{"compound": "CoPdNi3", "space_group": "Cm", "system": "(010) facet, 7.6 Å thick film", "method": "DFT-HSE06", "remark": "doubtful: the cells may be in different spin or electronic states, so their differences needn't come from the stated change", "magnetic moment [μ_B/atom]": 1.0}
{"compound": "Co2NiSi3", "system": "(11-20) film, about 8 Å thick ({110} on the underlying cubic axes), with Pd for the outermost Co", "method": "HSE03+SOC", "work function [eV]": 4.8}
{"compound": "beta-MoSi2", "system": "Be atom occupying a Si lattice site (BeSi), 1 in every 18 substituted", "method": "PET-OMat-S (machine-learned potential)", "substitution energy E_sub [eV]": -0.2}
{"compound": "Ni6Zn2N", "space_group": "P4/mmm", "method": "DFT (LDA)", "density of states N(E) averaged over approximately E_F ± 0.4 eV [states/eV per atom]": 0.773}
{"compound": "Mg6Sb2N", "space_group": "Fm-3m", "method": "PET-MAD-S 1.6 (machine-learned potential)", "bulk modulus [GPa]": 56}
{"compound": "Mn3Ge", "space_group": "Pm-3m", "system": "(311) facet, 4.3 Å thick film", "method": "DFT-r2SCAN", "remark": "doubtful: this method may have relaxed the cell to another structure than the given one", "surface energy γ [J/m²]": 1.4}
{"compound": "Cd4Zn3SeS6", "space_group": "C2", "system": "long dopant–dopant distance", "method": "PET-MAD-S 1.6+D3(BJ) (machine-learned potential)", "pair binding energy (negative = bound) [eV]": -0.020}
{"compound": "TiNbMo4Ru2", "space_group": "R-3m", "method": "DFT-PBEsol", "elastic constant C33 [GPa]": 380.2, "elastic constant C44 [GPa]": 97.58, "Poisson's ratio from the Hill-averaged bulk and shear moduli": 0.334, "longitudinal acoustic velocity (polycrystalline average) [km/s]": 6.163, "polycrystalline shear wave velocity [km/s]": 3.074, "θ_D from the mean sound velocity [K]": 415.9}
{"compound": "CaPb4S5", "space_group": "I4/m", "system": "neutral Pb-site vacancy (VPb), 30-atom cell, μ_i = μ_i(pure element)", "method": "r²SCAN+rVV10", "E_f [eV]": 2.9}
{"compound": "Ti4RuAlN2", "space_group": "P-6m2", "system": "Sn atom occupying a Ru lattice site (SnRu), 1 in every 4 substituted", "method": "r²SCAN+SOC", "density of states N(E) averaged over approximately E_F ± 0.4 eV [states/eV per atom]": 0.504}
{"compound": "K2UO4", "space_group": "I4/mmm", "system": "neutral O-site vacancy (VO) (2-fold site), 35 atoms per supercell", "method": "DFT-PBEsol", "mean outward NN displacement Δr around the defect [Å]": 0.064, "maximum atomic displacement in the host lattice [Å]": 0.176}
{"compound": "Cu3Au-type PdCu3", "system": "Ru atom occupying a Pd lattice site (RuPd), 1 in every 8 substituted", "method": "DFT-r2SCAN", "a [Å]": 3.670, "doped-site bond distance d_avg, averaged over the 12 nearest neighbours [Å]": 2.578, "ΔV_atom/V_atom [%]": -0.168}
{"compound": "Y2VO5", "space_group": "C2/c", "method": "r²SCAN+D3(BJ)", "highest spin moment of any atom [μ_B]": 0.751}
{"compound": "BiRhBr6", "system": "neutral Rh vacancy in a sheet, 32-atom cell", "method": "HSE03", "electron affinity (EA) [eV]": 6.8}
{"compound": "IrIn", "space_group": "C2/m", "system": "(100) facet, 12.0 Å thick film", "method": "HSE03", "density of states N(E) averaged over approximately E_F ± 0.2 eV [states/eV per atom]": 0.444}
{"compound": "Nb4MoNi", "space_group": "P4/mmm", "method": "DFT-r2SCAN", "a [Å]": 3.243, "unit cell dimension c [Å]": 9.330, "crystallographic density D_x [g/cm³]": 8.906, "mean nearest-neighbour (NN) spacing [Å]": 2.744, "average nearest-neighbor distance around Nb (CN = 14) [Å]": 2.959}
{"compound": "CsKAg2F6", "space_group": "I422", "method": "DFT (LDA)", "remark": "doubtful: it includes the strain energy of another functional's geometry", "energy relative to the composition-weighted average of CsAgF3 and KAgF3 in their I4/mcm forms [meV atom⁻¹]": 3.325}
{"compound": "pyrite-type ZnSe2", "method": "DFT-PBEsol", "cell volume per atom [Å³ per atom]": 20}
{"compound": "ordered Cd0.2Hg0.8Te", "space_group": "I-4m2", "method": "DFT-PBEsol", "cell volume per atom [Å³ per atom]": 35}
{"compound": "GdPdBi", "space_group": "F-43m", "system": "(110) surface, 4.7 Å film", "method": "DFT-r2SCAN", "VBM depth below vacuum [eV]": 3.5}
{"compound": "Ge3SSeTe", "space_group": "P1", "system": "neutral S-site vacancy (VS) (site 1 of 2), 36-atom cell, μ_i = μ_i(pure element)", "method": "DFT-PBEsol", "E_f [eV]": 2.2}
{"compound": "4Ha-TaSe2", "system": "Pd atom occupying a Ta lattice site (PdTa) (site 1 of 3), 1 in every 16 substituted", "method": "r²SCAN+D3(BJ)", "remark": "doubtful: the cells may differ in a second way, such as a distortion that only some of them made, so their differences needn't come from the stated change", "substitution energy E_sub [eV]": 1.8}
{"compound": "CuSiO3", "space_group": "Pmma", "system": "Sc substituting for Cu, 12.5% Sc", "method": "r²SCAN+D3(BJ)", "remark": "not the ground state", "a [Å]": 8.748, "b lattice parameter [Å]": 2.843, "unit cell dimension c [Å]": 4.597, "doped-site bond distance d_avg, averaged over the 4 nearest neighbours [Å]": 1.997, "ΔV_atom/V_atom [%]": 1.249}
{"compound": "RhZn2Al6", "space_group": "P31m", "method": "DFT-r2SCAN", "density of states N(E) averaged over approximately E_F ± 0.4 eV [states/eV per atom]": 0.332}
{"compound": "Sc3Ti3FeBiSb", "space_group": "P-6", "method": "PET-OMat-S (machine-learned potential)", "modulus of rigidity (Hill average) [GPa]": 40.33, "Young's modulus (Voigt–Reuss–Hill average) [GPa]": 104.9, "maximum zone-centre phonon frequency ω_max of the modelled cell [1/cm]": 274.8, "Poisson's ratio from the Hill-averaged bulk and shear moduli": 0.300, "longitudinal acoustic velocity (polycrystalline average) [km/s]": 4.825, "polycrystalline shear wave velocity [km/s]": 2.578}
{"compound": "TiNb5Mo6", "space_group": "Immm", "system": "(001) facet, 6.8 Å thick film", "method": "vdW-DF3-opt2", "work function [eV]": 4.9}
{"compound": "Ag2Al2STe3", "space_group": "C2", "system": "O atom occupying a S lattice site (OS), 1 in every 4 substituted", "method": "DFT-PBEsol", "substitution energy E_sub [eV]": -1.8}
{"compound": "Rb2AgCl7", "space_group": "C2/m", "system": "(100) facet, 10.0 Å thick film", "method": "DFT-PBEsol", "surface energy γ [J/m²]": 0.2}
{"compound": "Nb2B3", "space_group": "Cmcm", "system": "(001) facet, 4.7 Å thick film", "method": "vdW-DF-C09", "remark": "doubtful", "density of states N(E) averaged over approximately E_F ± 0.2 eV [states/eV per atom]": 0.420}
{"compound": "Ba3ScZr2O9", "space_group": "P-3m1", "system": "K atom occupying a Ba lattice site (KBa) (site 2 of 2), 1 in every 6 substituted", "method": "TM", "density of states N(E) averaged over approximately E_F ± 0.4 eV [states/eV per atom]": 0.677}
{"compound": "rock salt SrS", "system": "(001) facet, 12.0 Å thick film", "method": "DFT-HSE06", "electron affinity (EA) [eV]": 1.6}
{"compound": "CdHg3Sn2Si2P8", "space_group": "C2", "method": "DFT-r2SCAN", "energy relative to the composition-weighted average of Hg2SnSiP4 and Cd2SnSiP4 in their Ama2 forms [meV atom⁻¹]": -0.694}